DFT results

AuAlS3 (Cc), (010) surface, 11.3 Å film / PET-OMat-S (machine-learned potential) / specific surface energy 0.27 J/m2
Sn2SSe (Pmc21), sheet, 2 layers / DFT-LDA / hole effective mass (harmonic mean over directions) 0.206 m0
cadmium telluride (CdTe), (110) slab, 4.7 Å thick / vdW-DF-C09 / conduction band minimum below the vacuum level 3.15 eV [experimental value: CdTe (cubic, F-43m): electron affinity = 4.28 eV]
GeSi3 (Fmm2), phosphorus dopant on a silicon site (next to 1 Ge and 3 Si), 16.7% P-doped / GGA-PBE / lattice constant a 3.846 Å / length of lattice vector b 9.527 Å / lattice constant c 9.692 Å / doped-site bond distance d_avg, averaged over the 4 nearest neighbours 2.379 Å / volume change per atom -1.359 %